FeAs2(101) (Pnnm) deposited on Ga2O3(100) (C2/m), fit 2 by r²SCAN+rVV10 => work of separation per unit area 0.615 J m-2, shortest distance across the interface 2.48 angstrom, interfacial dipole shift 0.263 eV
Ir(100) (Fm-3m) on top of BaSrTi2O6(110) (I4mm) [perovskite (100)] by r²SCAN+rVV10 with HSE06 band edges (remark: this method failed a lab check: a barrier's change between two metals on one substrate) => Schottky barrier to the conduction band 0.528 eV, Schottky barrier to the valence band 2.78 eV
ZnBaS2 (Pnma) by r2SCAN => crystallographic density Dx 4.45 g/cm^3, energy relative to competing phases 31 meV atom⁻¹, E_coh 4.03 eV per atom
NbN(100) (Fm-3m) deposited on WC(10-10) (P-6m2) by r²SCAN+rVV10 => work of separation per unit area 3.63 J m-2, shortest distance across the interface 2.04 angstrom, work function of NbN minus that of WC -2.45 eV
GaP(110) contacted by Sn by r²SCAN with HSE06 band edges (remark: this method failed a lab check: a barrier's change between two contacts on one III–V crystal; this method failed a lab check: a barrier's change between two nitrides or other such compounds on Si or Ge) => Schottky barrier to the conduction band 1.34 eV, Schottky barrier to the valence band 0.893 eV
Ia-3 Ho2O3(100) on Pm-3m RbHgF3(100) by r²SCAN+rVV10 with HSE06 band edges (remark: 4f levels left out) => VBO (Ho2O3 − RbHgF3) 0.0799 eV, CBO (Ho2O3 − RbHgF3) 3.39 eV
In0.75Al0.1875Ga0.0625P–ZnMgS (31.25% Zn) heterointerface, coherently strained to (110)-oriented AlAs by HSE06+SOC (remark: this method failed a lab check: barrier for electrons) => CBO (Zn0.3125Mg0.6875S − In0.75Al0.1875Ga0.0625P) 0.226 eV
P4/nmm ZrSiS(001) on R-3m Ge4As2Te7(0001) by r²SCAN+rVV10 => shortest distance across the interface 3.59 angstrom, interfacial dipole shift 0.251 eV